Relaxed structures from a DFT study of an In vacancy near the interface of Al2O3 on In-terminated InP(001)

They can include metastable forms and reference structures, such as a clean host or a free molecule. Learned potentials proposed many of the starting structures, and made any amorphous part.

A periodic cell (Al58H2In55O98P48, charge -1, net moment 2 μB), relaxed in r2SCAN:
261
Lattice="11.8136 0 0 0 11.8136 0 0.3338 0.4991 31.6408" pbc="T T T"
In 0.501 0.144 0.07
In 8.98 3.068 0.14
O 7.895 10.866 0.101
In 2.754 3.322 0.22
In 11.507 6.304 0.155
In 6.066 0.052 0.425
In 8.923 9.24 0.899
In 2.929 9.094 0.993
P 4.519 4.761 1.535
P 7.414 1.789 1.692
P 10.29 4.654 1.682
P 7.314 7.494 1.748
P 1.546 1.722 1.811
P 1.358 7.409 1.831
P 10.647 10.787 1.848
P 4.551 10.642 2.024
In 5.897 3.285 3.139
In 8.97 0.315 3.198
In 11.822 3.203 3.182
In 3.066 6.074 3.214
In 8.848 6.099 3.242
In 0.048 9.114 3.305
In 2.977 0.335 3.381
In 5.977 8.993 3.361
P 4.55 1.779 4.728
P 10.377 1.776 4.74
P 1.554 4.616 4.675
P 7.39 4.642 4.724
P 10.368 7.581 4.696
P 7.512 10.569 4.665
P 4.429 7.58 4.771
P 1.56 10.556 4.778
In 6.012 0.223 6.164
In 11.856 0.249 6.194
In 3.012 3.179 6.217
In 8.89 3.203 6.228
In 0.083 6.124 6.158
In 5.954 6.121 6.229
In 8.935 9.085 6.195
In 3.008 9.091 6.27
P 1.546 1.692 7.677
P 7.45 1.687 7.685
P 4.485 4.644 7.69
P 10.412 4.671 7.654
P 1.523 7.589 7.683
P 7.444 7.619 7.665
P 4.526 10.579 7.664
P 10.401 10.561 7.663
In 8.945 6.149 9.144
In 3.03 0.212 9.169
In 8.941 0.217 9.168
In 5.964 3.162 9.169
In 11.876 3.182 9.154
In 3.009 6.112 9.165
In 5.969 9.086 9.163
In 11.862 9.082 9.161
P 4.498 1.692 10.641
P 10.432 1.681 10.62
P 1.545 4.644 10.629
P 7.471 4.658 10.595
P 4.506 7.575 10.615
P 10.406 7.601 10.646
P 7.458 10.547 10.624
P 1.527 10.553 10.618
In 6.013 0.236 12.114
In 2.947 3.1 12.143
In 8.977 3.195 12.081
In 6.006 6.114 12.111
In 11.897 6.108 12.141
In 2.969 9.019 12.064
In 8.913 9.069 12.126
In 0.135 0.269 12.174
P 4.521 4.606 13.525
P 4.473 10.509 13.453
P 7.508 1.742 13.557
P 10.407 4.653 13.581
P 1.54 7.593 13.632
P 7.482 7.558 13.625
P 10.369 10.573 13.552
P 1.395 1.857 13.687
In 2.985 0.252 14.827
In 3.014 5.991 15.036
In 5.94 9.114 14.995
In 8.963 0.281 15.081
In 5.981 3.162 15.051
In 11.691 8.988 15.063
In 9.035 6.107 15.177
P 1.516 4.358 16.299
P 1.425 10.654 16.294
P 4.693 1.374 16.377
P 7.261 10.732 16.44
P 4.55 7.53 16.495
P 7.511 4.531 16.604
P 10.516 7.476 16.732
P 10.361 1.14 17.024
In 3.052 2.776 17.549
In 2.9 9.091 17.539
In 8.839 9.126 17.518
In 6.395 6.402 17.889
In 8.924 2.895 18.13
In 1.585 5.702 18.309
In 6.055 0.311 18.403
O 1.456 7.762 18.384
In 0.916 11.764 18.546
O 7.309 8.084 18.591
O 1.569 1.914 18.844
O 4.358 3.32 19.129
O 7.719 1.391 19.157
O 2.603 10.375 19.207
H 9.551 3.995 19.309
O 8.541 10.246 19.385
O 3.303 5.976 19.672
O 4.353 0.693 19.763
O 5.547 10.182 19.784
O 0.747 4.592 19.932
O 6.007 5.854 19.93
Al 0.835 8.358 19.872
Al 7.075 9.281 19.878
Al 4.584 4.806 19.964
O 11.137 9.229 19.951
Al 1.109 2.873 20.239
Al 10.008 10.692 20.328
Al 3.935 10.863 20.283
O 11.592 11.646 20.284
Al 4.347 2.235 20.727
Al 7.91 1.431 20.944
O 11.81 7.088 20.864
O 11.387 2.458 20.998
O 2.252 8.365 21.001
O 6.208 2.207 21.139
Al 3.063 6.842 21.177
O 9.494 0.496 21.322
O 2.569 2.916 21.25
Al 0.421 5.506 21.39
O 7.106 8.253 21.383
Al 6.169 6.721 21.503
O 4.707 4.051 21.567
Al 10.799 8.432 21.622
O 8.484 3.079 21.704
O 9.465 9.697 21.735
Al 11.337 0.795 21.83
O 3.148 10.671 21.965
Al 10.218 3.264 22.099
Al 6.673 3.689 22.125
O 2.097 5.66 22.132
O 4.517 6.925 22.123
O 7.252 11.965 22.131
O 4.23 1.192 22.35
O 10.85 4.922 22.343
O 6.877 5.461 22.542
Al 2.103 9.297 22.546
O 1.2 0.914 22.576
Al 3.034 4.072 22.582
O 0.279 9.161 22.65
O 9.728 7.434 22.654
Al 8.33 8.637 22.724
Al 5.905 1.09 22.8
Al 8.896 11.509 22.996
Al 2.819 12.143 23.001
O 10.778 11.533 23.29
O 10.928 2.344 23.444
O 6.432 2.704 23.581
Al 10.166 6.033 23.614
O 2.803 8.107 23.719
O 1.554 3.749 23.751
O 4.098 4.747 23.873
O 8.428 10.027 23.925
Al 0.988 2.063 23.959
Al 3.747 6.563 23.975
Al 11.744 10.291 24.002
O 8.746 1.141 24.134
O 7.515 7.736 24.057
Al 7.145 6.04 24.247
O 1.758 10.363 24.224
O 8.861 5.218 24.438
O 2.743 1.247 24.55
O 6.075 0.453 24.581
O 11.642 6.377 24.561
Al 7.254 1.756 24.797
Al 1.109 5.121 24.855
O 5.242 6.861 24.852
Al 10.224 1.64 25.065
Al 2.345 8.972 25.204
Al 8.099 8.975 25.33
O 12.013 1.447 25.411
Al 4.986 4.532 25.378
O 6.717 4.781 25.419
O 2.543 5.978 25.367
O 10.942 9.583 25.401
O 6.296 9.586 25.611
O 9.384 7.616 25.766
Al 8.451 4.145 25.889
Al 11.299 7.784 25.859
O 10.142 3.331 25.965
Al 6.028 11.265 26.05
Al 3.644 1.392 26.064
O 4.568 2.954 26.13
Al 5.354 8.174 26.051
O 7.75 2.518 26.248
O 1.19 8.324 26.347
O 3.67 8.755 26.326
O 0.988 4.293 26.437
O 9.675 0.479 26.471
O 4.516 11.813 26.75
O 8.54 9.744 26.922
Al 10.216 10.538 26.879
Al 0.71 0.985 26.991
O 4.451 5.321 26.99
Al 2.574 5.092 27.13
Al 11.359 3.595 27.227
O 11.053 6.542 27.179
Al 9.286 6.656 27.238
O 6.531 7.46 27.231
O 12.019 11.183 27.225
O 2.349 1.442 27.312
O 8.607 5.059 27.433
O 6.89 12.101 27.401
Al 8.38 1.301 27.579
Al 2.553 8.097 27.715
Al 4.773 3.644 27.887
O 11.497 2.003 28.036
O 1.888 6.436 28.088
Al 5.521 6.327 28.244
Al 7.629 8.869 28.271
O 3.031 3.799 28.36
O 10.781 9.431 28.409
Al 12.049 6.14 28.542
O 4.123 7.556 28.499
Al 5.353 12.167 28.534
O 4.851 2.075 28.621
O 6.124 4.628 28.623
O 6.061 9.689 28.636
O 8.812 7.482 28.666
O 8.539 2.685 28.755
O 11.639 4.437 28.806
O 1.97 9.531 28.829
Al 0.378 10.375 28.759
Al 3.034 1.923 28.942
Al 7.854 4.263 28.9
O 9.191 12.13 29.019
O 3.658 11.948 29.341
Al 10.635 1.233 29.413
Al 5.134 8.551 29.557
Al 9.994 8.409 29.676
O 11.446 7.117 29.794
O 8.456 9.553 29.774
O 6.078 7.086 29.912
O 11.773 11.721 29.885
Al 2.989 10.501 29.961
Al 8.027 11.223 29.991
O 6.427 12.038 30.011
O 1.71 2.16 30.138
Al 0.546 3.506 30.165
O 8.103 4.847 30.6
O 10.891 2.496 30.716
O 4.13 9.36 30.699
H 4.26 3.014 30.844
O 1.27 4.756 31.176
O 10.378 8.462 31.424
O 2.084 10.832 31.421
In 6.779 6.224 31.636

A periodic cell (Al58H2In55O98P48, charge -2, net moment 1 μB), relaxed in r2SCAN:
261
Lattice="11.8136 0 0 0 11.8136 0 0.3338 0.4991 31.6408" pbc="T T T"
In 0.447 0.17 0.015
O 7.871 10.846 0.081
In 9.024 3.098 0.216
In 11.486 6.29 0.2
In 2.733 3.383 0.331
In 6.062 0.06 0.401
In 8.877 9.22 0.935
In 2.892 9.122 0.99
P 4.4 4.904 1.595
P 7.349 1.835 1.691
P 1.43 1.748 1.819
P 10.24 4.71 1.773
P 7.18 7.59 1.797
P 10.572 10.833 1.847
P 1.284 7.483 1.867
P 4.483 10.714 2.018
In 5.778 3.363 3.096
In 8.871 0.344 3.2
In 11.748 3.236 3.244
In 8.714 6.184 3.247
In 2.93 6.109 3.277
In 11.768 9.176 3.321
In 2.883 0.383 3.375
In 5.91 9.093 3.406
P 4.433 1.859 4.731
P 7.265 4.699 4.733
P 10.25 7.656 4.723
P 7.395 10.684 4.747
P 10.245 1.82 4.772
P 1.405 4.696 4.765
P 4.309 7.672 4.796
P 1.453 10.625 4.807
In 5.866 0.327 6.201
In 11.722 0.297 6.21
In 2.905 3.256 6.231
In 8.744 3.261 6.239
In 5.821 6.188 6.223
In 11.735 6.203 6.212
In 8.812 9.154 6.215
In 2.888 9.158 6.301
P 1.397 1.783 7.672
P 7.278 1.793 7.749
P 4.357 4.728 7.731
P 10.236 4.744 7.696
P 1.378 7.677 7.733
P 7.299 7.692 7.68
P 10.265 10.622 7.714
P 4.376 10.675 7.709
In 11.729 3.257 9.144
In 2.857 0.325 9.166
In 8.758 0.275 9.171
In 2.87 6.199 9.189
In 8.754 6.213 9.172
In 11.716 9.149 9.223
In 5.82 9.155 9.17
In 5.804 3.265 9.251
P 10.248 1.773 10.603
P 1.378 4.724 10.643
P 1.372 10.688 10.649
P 4.265 1.802 10.704
P 7.287 4.776 10.696
P 10.244 7.632 10.682
P 4.356 7.667 10.653
P 7.274 10.624 10.659
In 5.782 0.308 12.118
In 11.66 0.303 12.141
In 8.794 3.252 12.083
In 2.83 9.144 12.064
In 8.731 9.105 12.118
In 2.805 3.302 12.212
In 5.767 6.2 12.23
In 11.757 6.176 12.178
P 7.258 1.847 13.509
P 4.272 10.629 13.538
P 1.372 7.741 13.574
P 10.156 10.634 13.556
P 1.154 1.911 13.708
P 10.38 4.53 13.674
P 4.225 4.779 13.714
P 7.349 7.62 13.667
In 2.782 0.294 15.03
In 8.818 0.481 14.98
In 5.795 3.277 15.048
In 11.531 9.052 15.011
In 5.875 9.264 15.034
P 11.697 3.261 15.064
In 8.911 6.123 15.184
In 2.505 6.089 15.261
P 10.555 1.802 16.283
P 4.574 1.469 16.394
P 4.541 7.581 16.406
P 1.259 10.603 16.423
P 7.291 10.869 16.462
P 7.384 4.576 16.614
P 10.465 7.48 16.683
In 2.856 8.983 17.519
In 8.83 9.163 17.478
In 3.082 2.919 17.726
In 6.317 6.5 17.893
In 8.977 2.986 17.989
In 1.948 5.435 18.078
In 6.103 0.423 18.39
O 1.533 7.526 18.374
O 7.347 8.118 18.579
In 1.169 11.628 18.733
O 1.65 1.804 18.898
O 7.879 1.426 19.083
O 4.638 3.21 19.175
H 9.706 3.956 19.219
O 2.797 10.294 19.189
O 8.669 10.221 19.38
O 3.516 5.897 19.643
O 4.437 0.64 19.757
Al 0.861 8.133 19.831
O 0.864 4.542 19.859
O 6.166 5.822 19.938
Al 7.193 9.274 19.911
O 5.682 10.156 19.864
Al 4.781 4.724 19.979
O 11.259 9.152 19.955
Al 1.208 2.836 20.238
Al 10.131 10.623 20.343
Al 4.086 10.797 20.305
O 11.698 11.577 20.335
Al 4.47 2.172 20.747
Al 8.041 1.386 20.901
O 11.825 6.988 20.894
O 11.484 2.413 20.979
O 2.294 8.255 20.961
O 6.33 2.114 21.128
Al 3.187 6.767 21.12
O 2.693 2.878 21.236
O 9.603 0.448 21.311
Al 0.529 5.415 21.333
O 7.227 8.208 21.386
Al 6.28 6.684 21.511
O 4.854 3.981 21.593
Al 10.892 8.371 21.64
O 8.589 3.035 21.673
O 9.565 9.64 21.739
Al 11.427 0.768 21.865
O 3.227 10.59 21.945
Al 10.318 3.21 22.081
Al 6.776 3.622 22.117
O 2.205 5.595 22.078
O 4.617 6.897 22.113
O 7.37 11.888 22.091
O 4.34 1.087 22.337
O 10.971 4.851 22.33
O 6.988 5.403 22.526
Al 2.174 9.214 22.502
O 1.308 0.863 22.568
Al 3.138 4.031 22.579
O 9.814 7.382 22.676
Al 8.422 8.579 22.738
O 0.363 9.096 22.672
Al 6.026 1.008 22.774
Al 8.984 11.447 22.988
Al 2.911 12.059 23.011
O 10.862 11.473 23.299
O 11.031 2.248 23.398
O 6.54 2.629 23.559
Al 10.293 5.967 23.59
O 1.646 3.705 23.744
O 2.875 8.063 23.707
O 4.183 4.727 23.86
O 8.503 9.966 23.928
Al 1.114 2.005 23.963
Al 3.819 6.531 23.959
O 7.567 7.674 24.049
Al 11.836 10.242 24.017
O 8.831 1.091 24.112
Al 7.309 5.96 24.213
O 1.854 10.342 24.206
O 8.98 5.139 24.388
O 2.841 1.231 24.529
O 6.173 12.189 24.549
O 11.739 6.32 24.563
Al 7.336 1.69 24.79
Al 1.205 5.065 24.866
O 5.271 6.785 24.911
Al 10.327 1.563 25.031
Al 2.428 8.946 25.19
Al 8.152 8.915 25.336
O 0.295 1.373 25.392
Al 5.066 4.614 25.395
O 6.824 4.744 25.396
O 2.635 5.925 25.381
O 11.02 9.531 25.407
O 6.345 9.524 25.61
O 9.452 7.554 25.747
Al 8.56 4.074 25.842
O 10.242 3.264 25.898
Al 11.382 7.737 25.851
Al 6.062 11.21 26.025
Al 3.708 1.416 26.064
O 4.637 2.984 26.115
Al 5.403 8.118 26.093
O 7.829 2.462 26.24
O 1.271 8.284 26.32
O 3.735 8.752 26.327
O 1.062 4.255 26.444
O 9.749 12.214 26.426
O 4.562 11.807 26.715
O 8.6 9.68 26.922
Al 10.283 10.475 26.896
Al 0.763 0.957 27.008
O 4.542 5.32 27.044
Al 11.411 3.575 27.214
Al 2.646 5.077 27.159
O 11.138 6.535 27.192
Al 9.371 6.615 27.234
O 6.618 7.418 27.242
O 12.079 11.149 27.236
O 2.403 1.453 27.3
O 8.76 4.981 27.374
O 6.926 12.053 27.361
Al 8.456 1.18 27.514
Al 2.607 8.092 27.723
Al 4.867 3.624 27.879
O 11.536 1.987 28.011
O 1.945 6.425 28.104
Al 5.632 6.282 28.281
Al 7.676 8.803 28.275
O 3.12 3.791 28.371
O 10.823 9.412 28.441
O 4.192 7.549 28.482
Al 5.38 12.145 28.508
O 4.902 2.053 28.607
O 6.296 4.543 28.563
Al 12.107 6.132 28.578
O 8.849 2.571 28.665
O 8.878 7.429 28.66
O 6.116 9.64 28.657
Al 8.046 4.138 28.821
O 11.692 4.423 28.794
O 1.991 9.525 28.829
Al 0.389 10.401 28.808
Al 3.076 1.935 28.945
O 9.185 12.014 28.965
O 3.691 11.934 29.316
Al 10.502 1.338 29.356
Al 5.177 8.509 29.592
Al 10.023 8.377 29.702
O 11.49 7.112 29.825
O 8.476 9.484 29.788
O 6.115 7.025 29.923
Al 3.019 10.492 29.949
O 11.706 11.781 29.861
Al 8.02 11.154 29.975
O 6.445 12.022 29.981
O 1.737 2.168 30.123
Al 0.56 3.499 30.179
O 8.36 4.74 30.444
O 10.902 2.505 30.733
O 4.146 9.347 30.707
H 4.225 3.03 30.952
O 1.241 4.768 31.197
O 2.061 10.851 31.372
O 10.345 8.424 31.464
In 6.941 6.095 31.614

A periodic cell (Al58H2In55O98P48, charge -3), relaxed in r2SCAN:
261
Lattice="11.8136 0 0 0 11.8136 0 0.3338 0.4991 31.6408" pbc="T T T"
In 6.459 5.721 0.009
In 0.507 0.136 0.086
In 8.989 3.058 0.141
O 7.889 10.848 0.102
In 2.766 3.314 0.231
In 11.498 6.309 0.162
In 6.067 0.049 0.425
In 8.927 9.238 0.916
In 2.941 9.094 1.015
P 4.52 4.767 1.538
P 7.413 1.79 1.69
P 10.286 4.655 1.683
P 1.545 1.724 1.819
P 1.355 7.414 1.832
P 7.314 7.496 1.759
P 10.646 10.79 1.858
P 4.555 10.652 2.037
In 5.896 3.289 3.149
In 8.968 0.323 3.213
In 11.823 3.21 3.195
In 3.061 6.077 3.226
In 8.847 6.103 3.259
In 0.049 9.119 3.323
In 2.975 0.342 3.4
In 5.98 9.001 3.379
P 4.545 1.792 4.736
P 10.371 1.79 4.742
P 1.546 4.627 4.682
P 7.382 4.651 4.731
P 10.362 7.592 4.704
P 7.51 10.581 4.673
P 4.42 7.591 4.77
P 1.554 10.566 4.787
In 6.009 0.238 6.188
In 11.848 0.263 6.216
In 3.006 3.192 6.239
In 8.889 3.22 6.248
In 0.072 6.134 6.183
In 5.942 6.134 6.247
In 8.932 9.101 6.22
In 3.002 9.101 6.29
P 1.531 1.712 7.683
P 7.449 1.707 7.689
P 4.469 4.664 7.697
P 10.401 4.689 7.67
P 1.509 7.607 7.689
P 7.433 7.636 7.665
P 4.516 10.595 7.667
P 10.391 10.585 7.675
In 3.016 0.23 9.189
In 8.944 0.256 9.207
In 5.966 3.191 9.186
In 11.865 3.199 9.195
In 2.979 6.12 9.197
In 8.928 6.174 9.177
In 5.962 9.107 9.184
In 11.849 9.1 9.188
P 4.49 1.719 10.625
P 7.459 4.676 10.607
P 4.487 7.597 10.609
P 1.503 10.585 10.625
P 7.447 10.577 10.624
P 10.405 1.731 10.659
P 1.507 4.679 10.657
P 10.4 7.622 10.654
In 6.003 0.274 12.124
In 2.932 3.114 12.147
In 5.991 6.141 12.125
In 2.945 9.034 12.071
In 8.912 9.101 12.139
In 11.941 0.322 12.217
In 9.008 3.316 12.181
In 11.777 6.067 12.232
P 4.465 10.526 13.433
P 7.501 1.766 13.549
P 4.498 4.628 13.525
P 1.51 7.604 13.611
P 7.477 7.586 13.609
P 10.355 10.613 13.57
P 1.407 1.898 13.709
P 10.546 4.507 13.76
In 2.968 0.264 14.793
In 5.965 3.17 15.048
In 2.98 6.016 15.043
In 5.963 9.152 14.95
In 8.988 0.358 15.138
In 9.069 6.076 15.078
In 11.718 9.038 15.07
P 1.385 10.752 16.325
P 4.655 1.398 16.379
P 1.484 4.441 16.351
P 4.555 7.576 16.424
P 7.271 10.753 16.427
P 10.503 1.808 16.537
P 7.482 4.568 16.578
P 10.516 7.474 16.683
In 2.903 9.142 17.42
In 3.008 2.822 17.532
In 8.816 9.088 17.454
In 6.343 6.405 17.851
In 12.002 0.488 18.087
In 8.884 2.898 18.091
In 6.025 0.303 18.377
In 1.451 5.808 18.368
O 1.512 7.844 18.371
O 7.292 8.065 18.557
O 1.512 1.966 18.803
O 7.718 1.341 19.137
O 4.347 3.275 19.135
O 2.581 10.08 19.322
H 9.405 3.933 19.383
O 8.585 10.18 19.353
O 3.271 5.937 19.691
O 4.302 0.616 19.763
Al 1.226 8.838 19.773
O 5.557 10.144 19.798
O 5.977 5.84 19.914
Al 7.092 9.249 19.854
O 0.738 4.569 19.957
Al 4.561 4.775 19.954
O 11.347 9.292 19.994
O 11.502 11.741 20.081
Al 1.112 2.868 20.238
Al 10.061 10.613 20.274
Al 3.912 10.774 20.28
Al 4.332 2.184 20.699
Al 7.917 1.392 20.919
O 11.893 7.056 20.852
O 11.394 2.437 21.027
O 6.204 2.163 21.121
O 2.318 8.337 21.124
Al 3.048 6.79 21.195
O 9.49 0.457 21.33
O 2.571 2.879 21.253
Al 0.429 5.501 21.4
O 7.138 8.209 21.361
Al 6.168 6.693 21.486
O 4.718 4.021 21.562
Al 10.946 8.368 21.555
Al 11.342 0.735 21.721
O 8.481 3.036 21.717
O 9.542 9.608 21.668
O 3.154 10.655 22.002
Al 10.216 3.235 22.116
Al 6.664 3.656 22.099
O 4.521 6.878 22.142
O 7.26 11.941 22.136
O 2.115 5.613 22.185
O 4.234 1.192 22.349
O 10.87 4.881 22.361
O 6.892 5.429 22.523
O 1.183 0.878 22.553
Al 3.052 4.028 22.586
Al 2.145 9.267 22.629
O 9.806 7.407 22.651
Al 8.411 8.584 22.67
O 0.328 9.129 22.697
Al 5.911 1.071 22.778
Al 8.917 11.498 22.977
Al 2.821 12.149 22.977
O 10.804 11.505 23.246
O 10.916 2.37 23.501
O 6.441 2.68 23.568
Al 10.204 6.005 23.606
O 1.574 3.698 23.77
O 2.851 8.091 23.799
Al 0.945 2.032 23.933
O 4.117 4.711 23.879
O 8.473 9.988 23.877
Al 3.767 6.529 23.957
O 7.548 7.703 24.026
Al 11.756 10.271 24.002
O 8.761 1.096 24.153
Al 7.189 6.004 24.217
O 1.766 10.336 24.289
O 8.892 5.193 24.442
O 2.744 1.217 24.541
O 6.079 0.435 24.579
O 11.664 6.342 24.586
Al 7.263 1.734 24.779
Al 1.13 5.078 24.852
O 5.251 6.822 24.866
Al 10.227 1.628 25.081
Al 2.36 8.957 25.261
Al 8.121 8.953 25.286
O 12.014 1.402 25.41
Al 5.001 4.543 25.386
O 6.739 4.767 25.413
O 2.562 5.927 25.386
O 10.956 9.567 25.413
O 6.306 9.561 25.591
O 9.396 7.598 25.765
Al 8.459 4.125 25.892
Al 11.314 7.755 25.858
Al 3.654 1.381 26.043
O 10.14 3.304 26.006
Al 5.363 8.15 26.04
Al 6.039 11.245 26.041
O 4.577 2.951 26.136
O 7.753 2.494 26.238
O 0.991 4.265 26.449
O 1.198 8.295 26.39
O 3.687 8.726 26.385
O 9.686 0.461 26.494
O 4.529 11.803 26.745
O 8.54 9.724 26.898
Al 10.223 10.514 26.875
Al 0.726 0.959 26.986
O 4.464 5.311 27.013
Al 2.579 5.069 27.129
Al 11.371 3.571 27.242
O 11.054 6.523 27.192
Al 9.29 6.641 27.234
O 12.036 11.161 27.242
O 2.363 1.426 27.302
O 6.514 7.453 27.25
O 8.6 5.049 27.438
O 6.9 12.074 27.405
Al 8.382 1.289 27.581
Al 2.559 8.063 27.755
Al 4.78 3.627 27.891
O 11.52 1.976 28.047
O 1.891 6.401 28.11
Al 7.618 8.859 28.249
Al 5.515 6.316 28.268
O 3.037 3.777 28.364
O 10.777 9.421 28.415
Al 5.356 12.143 28.525
O 4.859 2.056 28.626
Al 12.048 6.119 28.552
O 4.112 7.521 28.567
O 6.047 9.683 28.628
O 6.121 4.617 28.65
O 8.808 7.473 28.658
O 8.516 2.675 28.755
O 11.638 4.416 28.821
Al 0.382 10.351 28.771
Al 3.04 1.904 28.934
Al 7.852 4.257 28.906
O 1.97 9.503 28.865
O 9.195 12.13 29.039
O 3.658 11.927 29.333
Al 10.656 1.204 29.419
Al 5.143 8.544 29.574
Al 9.979 8.401 29.672
O 11.439 7.101 29.8
O 8.443 9.544 29.755
O 6.104 7.09 29.926
O 11.781 11.691 29.904
Al 2.996 10.489 29.977
Al 8.026 11.213 29.991
O 6.424 12.022 30.012
O 1.721 2.138 30.139
Al 0.559 3.485 30.172
O 8.116 4.844 30.604
O 10.901 2.474 30.72
O 4.149 9.363 30.721
H 4.27 2.993 30.862
O 1.28 4.736 31.18
O 10.367 8.464 31.417
O 2.101 10.833 31.44
